## diamond cubic Si (Fd-3m), Zn on Si's site next to interstitial O, charge 0, C2v symmetry
RPBE at r2SCAN's lattice results
average O–Si bond length (2 bonds of the defect O, 64-site supercell, single k-point): 1.739 Å

## 4H-SiC (P63mc), O on C's site next to O on C's site, 4H polytype, charge 0, C1 symmetry
RPBE at r2SCAN's lattice results
mean bond length d_O–Si over 2 bonds of the defect O that forms the shortest single O–Si contact: 1.708 Å
mean O–Si distance over 2 neighbors of the defect O with the longer nearest-Si distance: 1.813 Å